Computed values

r2SCAN meta-GGA predicts that TaNiOs₂ (Pnma) has a density of 18.38 g/cm^3, an E_coh of 7.45 eV/atom and a density of states at the Fermi level of 0.63 per eV per atom.
GGA-PBE predicts that DyAuIn (P-62m) has a density of 11.34 g/cm^3, an energy above the convex hull of competing phases of -47 meV/atom and a density of states at the Fermi level of 0.38 per eV per atom.
r2SCAN meta-GGA gives KAlP₂S₆ (P312) a density of 2.14 g/cm^3, an energy above the convex hull of competing phases of -10 meV/atom and an E_coh of 3.69 eV/atom.
r2SCAN meta-GGA gives sodium vanadyl phosphate (P2₁/c) a density of 3.49 g/cm^3, an energy above the convex hull of competing phases of -36 meV/atom and an E_coh of 5.47 eV/atom.